Task: estimate the r2SCAN+rVV10 result for a single Ru adatom on the Mo_0.75Zr_0.25 top layer of Mo(110) (remark: the added element's arrangement is assumed).
Answer: distance to the nearest Mo atom (at the easiest hop's saddle) 2.22 Å, height above the clean surface's outermost atom (at the easiest hop's saddle) 1.61 Å, Bader charge (at the easiest hop's saddle) -0.69 e and magnitude of its Hirshfeld spin moment (at the easiest hop's saddle) 0.00 μB